* bare Pd(111), surface Pd atom (bonded to 9 Pd, and to Co of the adsorbate; 0.1 Å above the adsorbate-free surface's top heavy atom; one of 2 alike) beside the adsorbed product of the step CoCp(CO)2 → Co(C5H5)(CO)* + CO*, coverage 0.95 per nm²: PBEsol ΔSCF on r²SCAN+rVV10 geometries (remark: its lab check passed, but had no case like this; may be in another magnetic state; the product may have lower forms) Pd 3d5/2 core-level binding energy (CLBE, Fermi-level reference, aligned to one measured peak) 335.14 eV, Pd 3d5/2 CLS relative to the substrate component 0.05 eV